| Compound | Symmetry | Case | Functional | Remark | Result | measured |
|---|---|---|---|---|---|---|
| ordered Hf0.5Zr0.5Si0.5Ge0.5O4 | I-4 | - | MACE-MPA-0 (machine-learned potential) | - | shear modulus (Hill average) 90.70 GPa; Young's modulus (Hill average) 238.8 GPa; elastic constant C11 389.3 GPa; elastic constant C12 165.6 GPa; elastic constant C13 142.1 GPa; elastic constant C33 298.1 GPa | - |
| AgSb2AlSe5 | P3m1 | freestanding sheet, 1L | r2SCAN+rVV10 | doubtful | work function 4.0 eV | - |
| Ga2AlInAs2BiSb | Pm | Li_i^{×} center, 32-atom host supercell | r2SCAN+D4 | - | calculated gap between filled and empty levels 0.000 eV | - |
| In4AlGaAs6 | Cm | - | DFT (r2SCAN) | - | calculated smallest direct gap 0.504 eV | - |
| Zr2CN | C2/m | - | PET-OMat-S (machine-learned potential) | - | formation energy -1.4 eV per atom | - |
| (1 0 0)-oriented MnTa surface | Cmmm | 9.6-Å-thick slab | DFT (PBE) | - | density of states within about 0.2 eV of the Fermi level 0.841 states/eV per atom; spin polarisation near the Fermi level 0.49 %; largest spin moment on one atom 3.530 μB | - |
| SnCdS3 | R3m | freestanding sheet, 1L | PBE+D3(BJ) | - | cleavage energy 0.5 J/m² | - |
| (1 1 1)-oriented cuprite Cu2O surface | - | 7.5-Å-thick slab | hybrid DFT (HSE06) | - | calculated band gap 1.9 eV | bulk Cu2O (cuprite, Pn-3m): band gap = 2.2 eV |
| (0 1 0)-oriented WP2 surface | Cmc2_1 | 11.1-Å-thick slab | DFT (r2SCAN) | doubtful: it includes the strain energy of another functional's geometry | surface energy 1.5 J/m² | - |
| Heusler FeCo2In | Fm-3m | - | DFT (PBE) | - | mean Fermi velocity 5.889 10⁵ m/s; largest spin moment on one atom 2.723 μB | - |
| ScInO3 | P6_3/mmc | O_i^{×} center, relative to the pure elements, supercell of 30 atoms | DFT (PBE) | - | formation energy 1.4 eV | - |
| ZnPbO2 | P4mm | - | DFT (PBE) | doubtful | hole mass (harmonic mean over directions) 0.841 m_e | - |
| VHfTe4 | P2/m | - | vdW-DF-cx | - | magnetic moment 0.2 μB per atom | - |
| ordered In0.5Ga0.5Sb | Cm | - | MACE-MPA-0 (machine-learned potential) | - | bulk modulus 40 GPa | - |
| (1 0 0)-oriented alpha-MgH2 surface | P4_2/mnm | 11.3-Å-thick slab | HSE06@PBE | - | calculated smallest direct gap 4.715 eV | - |
| LuScAu2Sn2 | P-4m2 | - | r2SCAN+rVV10 | - | volume 23 Å³ per atom | - |
| LuRbSe2 | R-3m | Sb_Se center, 1 out of 14 | DFT (PBE) | - | lattice constant a 4.181 Å; lattice constant c 24.17 Å; mean distance from the doped site to its 3 nearest neighbours 3.052 Å; change in volume per atom 1.804 % | - |
| LuScLa2O6 | Pm | - | DFT (PBE) | - | lattice constant a 6.136 Å; lattice constant b 3.876 Å; lattice constant c 6.205 Å; density 6.712 g/cm³; mean distance to the nearest neighbour 2.185 Å; mean distance from Sc to its 4 nearest neighbours 2.033 Å | - |
| rutile SnO2 | P42/mnm | (100) surface, 4.8 Å film | DFT (r2SCAN) | - | electron affinity 6.2 eV | SnO2 (rutile, P42/mnm): electron affinity = 4.5 eV (approximate, from conduction band minimum versus vacuum) |
| (11-20)-oriented CdPbTe2 surface | R-3m | 9.0-Å-thick slab | RPBE | - | electron affinity 3.8 eV | - |
| Bi2Se3 | - | freestanding sheet, at an in-plane biaxial strain of +1% | DFT (PBEsol) | - | ionization energy 6.1 eV | - |
| MgCdSn2O6 | R3 | - | MACE-MPA-0 (machine-learned potential) | - | elastic constant C44 42.42 GPa | - |
| (0 1 0)-oriented Ge3Si2C surface | Cm | 3.6-Å-thick slab | DFT (PBEsol) | - | mean distance to the nearest neighbour 2.014 Å; distance between the film's outermost nuclei 2.973 Å; shortest distance between two atoms 1.794 Å | - |
| (0 1 0)-oriented SnCoNa2O4 surface | C2/m | 4.7-Å-thick slab | DFT (PBE) | - | work function 4.2 eV | - |
| Cd4ZnS2Se3 | Imm2 | (100) surface, 6.2 Å film | DFT (PBEsol) | - | electron affinity 4.1 eV | - |
| (1 1 0)-oriented rocksalt PbS surface | - | 4.3-Å-thick slab | LDA (VWN) | doubtful: it includes the strain energy of another functional's geometry | surface energy 0.3 J/m² | - |
| MgKSb | P6_3mc | - | DFT (PBEsol) | - | formation energy -0.4 eV per atom | - |
| (0 1 0)-oriented PtK2S2 surface | Immm | 13.7-Å-thick slab | DFT (PBE) | - | calculated band gap 0.6 eV | - |
| CrSBr | Pmmn | freestanding sheet, number of layers: 2 | r2SCAN+rVV10 | - | largest spin moment on one atom 2.779 μB | - |
| TaW3S8 | Cm | sheet, 2 layers | PBE+D3(BJ) | - | calculated band gap 0.0 eV | - |
| Hf2TiC3 | P-3m1 | (10-10) surface, 11.2 Å film | DFT (r2SCAN) | - | density of states within about 0.2 eV of the Fermi level 0.424 states/eV per atom | - |
| Ag2Se | P212121 | Te substituting for Se, 1 in 8 | B3LYP | doubtful | calculated widest gap near the Fermi level 0.493 eV; calculated gap between filled and empty levels 0.493 eV | undoped Ag2Se (β, orthorhombic, P212121): band gap = 0.15 eV (bulk) |